Simulation summary

IrNiGeSi (Pmn21) by PET-OMat-S (machine-learned potential) => formation enthalpy -0.5 eV per atom
Cs4BeAs2 (R-3m, no. 166) by SevenNet-l3i5 (machine-learned potential) => volume 46 Å^3/atom